Computed values

- 4H-SiC (P63mc), vacancy of C next to a vacancy of C, on the hexagonal site of C and the quasi-cubic site of C, net spin 1 μB at charge +3 and 0 μB at charge +2: HISS (remark: the pair isn't bound at some charges; other motions may carry the capture; one vibration describes it poorly; such barriers missed their lab check, and real ones can be far lower) Marcus barrier for electron capture in charge state +3 1.79 eV
- β-silicon nitride (P6_3/m), Si-site Zn (Zn_Si), total spin moment of 2 μB in the 0 charge state and 1 μB in the -1 charge state: HISS (remark: such barriers missed their lab check, and real ones can be far lower) hole capture barrier from Marcus theory (initial charge state -1) 0.01 eV
- gallium nitride, Ga-site Au (Au_Ga), total spin moment of 3 μB in the +1 charge state and 2 μB in the 0 charge state: hybrid DFT (HSE06) (remark: such barriers missed their lab check, and real ones can be far lower) Marcus barrier for electron capture in charge state +1 2.17 eV, hole capture barrier Eb (classical, CCD, initial charge state q = 0) 0.08 eV, hole capture barrier from Marcus theory (initial charge state 0) 0.09 eV
- low quartz (silica), Si-site Y (Y_Si), total spin moment of 2 μB in the +1 charge state and 1 μB in the 0 charge state: DD-r2SCAN (remark: it has rearranged away from the named sites; the same atoms are lower as another defect; such barriers missed their lab check, and real ones can be far lower) hole capture barrier from Marcus theory (initial charge state 0) 0.13 eV
- silicon, Te–vacancy pair (Te_Si–v_Si), total spin moment of 1 μB in the +1 charge state and 2 μB in the 0 charge state: hybrid DFT (HSE06) (remark: the spin is unsure; the carrier changes its orbital on the way; such barriers missed their lab check, and real ones can be far lower) Marcus barrier for electron capture in charge state +1 0.17 eV, hole capture barrier from Marcus theory (initial charge state 0) 0.08 eV
- monoclinic HfO2 (P21/c), Hg on Hf's site, net spin 1 μB at charge -3 and 0 μB at charge -4, in a metastable form at charge -3: DD-r2SCAN (remark: one charge is never the lowest (negative U); it has rearranged away from the named sites; the host also self-traps holes; such barriers missed their lab check, and real ones can be far lower) hole capture barrier from Marcus theory (initial charge state -4) 1.35 eV